Calculated properties

La2Ni (P-62m) was studied in r²SCAN, where its resistivity times mean free path along worst axis equals 20.3 ×10⁻¹⁶ Ω m².
Within r²SCAN, Nb12AlSn3 (Pmmm) is found to have a nearest neighbours (Nb–Nb) of 2.50 Å, a nearest neighbours (Nb–Al) of 2.87 Å and a nearest neighbours (Nb–Sn) of 2.95 Å.
Pd3CeBa4O12 (C2/m, No. 12) was studied in r²SCAN, where its electrons per atom (filled shells, Pd 4d) equals 7.9, its band centre from the valence band top (filled shells, Pd 4d) equals -3.71 eV, its electrons per atom (filled shells, O 2p) equals 5.0 and its band centre from the valence band top (filled shells, O 2p) equals -2.34 eV.
GaZn4La2Si3 (P-4m2, No. 115) was studied in r²SCAN, where its interband ε2 (0.5 eV) equals 40, its interband ε2 (0.75 eV) equals 39, its interband ε2 (1 eV) equals 39, its interband ε2 (1.25 eV) equals 31, its interband ε2 (1.5 eV) equals 27 and its interband ε2 (2 eV) equals 26.
GaBa3Sb3 (Cmce, No. 64) was studied in r²SCAN+rVV10, where its nearest neighbours (Ga–Sb) equals 2.72 Å, its nearest neighbours (Ba–Ga) equals 3.36 Å and its nearest neighbours (Ba–Sb) equals 3.48 Å.
Rh12Ir3Pt (P4/mmm) was studied in r²SCAN, where its width of hyperbolic range equals 0.00 eV and its mean interband ε2 from 800 to 2500 nm equals 65.
Within r²SCAN, ordered ScGa0.5Al0.5 (Pmma, No. 51) is found to have a volume of 18.9 Å³ per atom.
Ir4Fe3W2 (C2/m, No. 12) was studied in r²SCAN, where its states at the Fermi level per eV per atom of its element (W 5d) equals 0.58, its states at the Fermi level per eV per atom of its element (Fe 3d) equals 0.72 and its states at the Fermi level per eV per atom of its element (Ir 5d) equals 0.46.
Within r²SCAN, ordered Zr0.5Ti0.5Co2 (F-43m, No. 216) is found to have a reflectance (450 nm) of 58 %, a reflectance (550 nm) of 56 %, a reflectance (633 nm) of 60 % and a reflectance (650 nm) of 61 %.
Within r²SCAN, Bi3Sr5O12 (P-1, No. 2) is found to have a states at the Fermi level per eV per atom of its element (Sr 4d) of 0.013, a states at the Fermi level per eV per atom of its element (Bi 6s) of 0.21, a states at the Fermi level per eV per atom of its element (Bi 6p) of 0.032 and a states at the Fermi level per eV per atom of its element (O 2p) of 0.16.
RaCl4 (C2/m) was studied in r²SCAN+rVV10 shifted to the HSE06 gap, where its refractive index at 589 nm (at 60° from c) equals 1.72, its refractive index at 589 nm (along b) equals 1.76 and its refractive index at 589 nm (at 27° from a) equals 2.75.
ZnPt6Rh (P4/mmm, No. 123) was studied in r²SCAN, where its electrons per atom (filled shells, Rh 4d) equals 8.2, its band centre from the Fermi level (filled shells, Rh 4d) equals -2.86 eV, its electrons per atom (filled shells, Pt 5d) equals 9.0, its band centre from the Fermi level (filled shells, Pt 5d) equals -3.51 eV, its electrons per atom (filled shells, Zn 3d) equals 10 and its band centre from the Fermi level (filled shells, Zn 3d) equals -7.29 eV.